Simulation summary

formula & symmetry & theory & long-wavelength index of refraction & high-frequency dielectric constant & optical constant n at 589 nm & long-wavelength Δn & Δn(589 nm) & reciprocal dispersive power \\
\hline
Sr$_{2}$ZrTiO$_{6}$ & P4mm & r2SCAN shifted to the HSE06 gap & 2.06 & 4.26 & 2.12 & 0.000 & 0.005 & 27 \\